Simulation summary

DFT (r2SCAN) predicts that TiNb₂As (space group I-4) has a lattice constant a of 10.28 Å, a lattice constant c of 5.150 Å, a density of 7.528 g/cm³, a mean distance to the nearest neighbour of 2.602 Å and a shortest distance between two atoms of 2.594 Å.